Computed values

Within DFT-PBE, D022 TaAl3 (I4/mmm) (-2% uniaxial strain along [001]) is found to have a lowest q = 0 optical phonon frequency ν_opt (minus sign if imaginary) of 163.4 cm⁻¹.
A 2D sheet of zirconium tin platinum selenide (ZrSn2PtSe8) (+0.75% biaxial strain in its plane) was studied in PBE0@PBE, where its VBM depth below vacuum equals 6.58 eV.
InAuS3 (C2/c) (+1.2% biaxial strain in the (100) plane) was studied in DFT-PBE, where its me* equals 0.69 m0.
Within DFT (LDA), hafnium titanium tantalum silicide (HfTi2TaSi8) (#6) (remark: doubtful: it includes the strain energy of another functional's geometry) is found to have a formation energy from the elements of -0.58 eV/atom.
manganese gallium aluminum germanide (Mn2GaAl2Ge) (#99) was studied in PET-OMat-S (machine-learned potential), where its average volume per atom equals 15.0 A^3/atom.
the Ru-Fe-Pd compound RuFe2Pd (#123) was studied in DFT-PBE (remark: doubtful), where its average volume per atom equals 13.8 A^3/atom.
Within DFT-PBE, Sr6CN2Te (#123) is found to have an average volume per atom of 26.3 A^3/atom.
Zn2SeS (P-4m2) (+1% biaxial strain in the (001) plane) was studied in hybrid DFT (HSE06), where its theoretical band gap equals 2.49 eV.